Formula & Space group & Case & Theory & Result \\
\hline
tetragonal HfCrN & P4/nmm & - & BEEF-vdW & N(E) within ~0.2 eV of E_F 0.543 states/eV per atom \\
monoclinic SrTiN₂O₈ & C2/c & (100)-plane biaxial strain: -2.4% & HSE06 & computed band gap 3.8 eV \\